{"compound": "BiSbSTeSe", "space_group": "#8", "system": "under biaxial strain of -1% in the (100) plane", "method": "PET-OMat-S+D3(BJ) (machine-learned potential)", "E_strained − E_unstrained [meV/atom]": 1.006, "average in-plane stress (tensile positive) [GPa]": -0.582}
{"compound": "LuRhH₆", "space_group": "#166", "method": "HSE", "wavenumber of the lowest-lying optical phonon at the Brillouin zone centre (negative if imaginary) [cm-1]": 65.53}
{"compound": "ScNbP₂", "space_group": "#166", "system": "fixed ScZrP₂ cell", "method": "TM", "average DOS within approximately ±0.2 eV of the Fermi level [states/eV per atom]": 0.424, "mean Fermi velocity ⟨vF⟩ [10⁵ m/s]": 4.485}
{"compound": "PbGeTe₄", "space_group": "#97", "system": "under biaxial strain of -0.5% in the (001) plane", "method": "DFT-LDA", "average volume per atom [Å³ per atom]": 29.2}